Simulation summary

Ti3Si5Ge (space group C2) | GGA-PBEsol | D(E) averaged from about 0.4 eV below to about 0.4 eV above E_F 0.420 states/eV per atom | enthalpy of mixing ΔH_mix from the P6222 end members TiSi2 and TiGe2 10.62 meV per atom
triclinic Hf12TeS3 (space group P1) | optPBE-vdW | D(E) averaged from about 0.4 eV below to about 0.4 eV above E_F 0.707 states/eV per atom | enthalpy of mixing ΔH_mix from the I-4 end members Hf3Te and Hf3S 19.59 meV per atom
Pt2Si (space group P31m) | optB88-vdW | D(E) averaged from about 0.4 eV below to about 0.4 eV above E_F 0.193 states/eV per atom
monoclinic Pt-Cu compound Pt7Cu5 (space group C2), Ni-on-Pt substitution (Ni_Pt) (site 3 of 5), substituted fraction x = 1/21 | r²SCAN | D(E) averaged from about 0.4 eV below to about 0.4 eV above E_F 0.887 states/eV per atom
tetragonal LaRhGa4Si2 (lanthanum rhodium gallium silicide) (space group P4/mmm) | HISS | D(E) averaged from about 0.4 eV below to about 0.4 eV above E_F 0.266 states/eV per atom | Voigt–Reuss–Hill shear modulus 40.57 GPa | E_VRH 108.1 GPa | c11 157.7 GPa | c12 73.14 GPa | c13 85.54 GPa
cubic Ti3Cu2O (titanium copper oxide) (space group P4132), neutral O self-interstitial (O_i), calculated in a cell of 24 atoms | GGA-PBEsol | D(E) averaged from about 0.4 eV below to about 0.4 eV above E_F 0.826 states/eV per atom
tetragonal Co-Pt-Ni compound CoPt6Ni5 (space group P4/mmm), neutral missing Ni atom (v_Ni) (site 3 of 3), calculated in a cell of 48 atoms | optPBE-vdW | D(E) averaged from about 0.4 eV below to about 0.4 eV above E_F 1.483 states/eV per atom | spin polarization around the Fermi energy -38.82 % | net spin magnetisation per cell 28.81 μ_B | maximum local spin moment 1.941 μ_B
cubic Mn-Co-Sn compound Mn2CoSn (space group F-43m) | HSE06 (remark: doubtful: the run may have ended in a false, metastable or unconverged electronic or spin state) | D(E) averaged from about 0.4 eV below to about 0.4 eV above E_F 0.381 states/eV per atom | spin polarization around the Fermi energy -26.60 % | maximum local spin moment 4.004 μ_B
TiCuAl (space group I4mm), neutral Cu vacancy, 27-atom cell | HSE06 | D(E) averaged from about 0.4 eV below to about 0.4 eV above E_F 0.516 states/eV per atom
hexagonal IrB3 (iridium boride) (space group P63/mmc), neutral missing Ir atom (v_Ir), calculated in a cell of 32 atoms | r²SCAN | D(E) averaged from about 0.4 eV below to about 0.4 eV above E_F 0.295 states/eV per atom
Y5Al3C4 (space group P4/mbm) | HSE06 | D(E) averaged from about 0.4 eV below to about 0.4 eV above E_F 0.226 states/eV per atom
tetragonal Mg-Zr-Ga compound MgZrGa2 (space group P4/mmm) | optB88-vdW | D(E) averaged from about 0.4 eV below to about 0.4 eV above E_F 0.334 states/eV per atom